{"compound": "substrate-free ZrO2 film with a thickness of 6 cation layers, cut parallel to the (111) plane of the polar Pca21 crystal", "system": "polar axis c, with 1 × (OH⁻ added on the positive face and H⁺ added on the negative face), doped with 1 Si for Zr per 46 Å² cell, dopants in the middle layers", "method": "r²SCAN+rVV10", "remark": "not checked against measurements", "solution energy (taking up α-cristobalite and giving off monoclinic ZrO2) [eV per Si]": 2.106}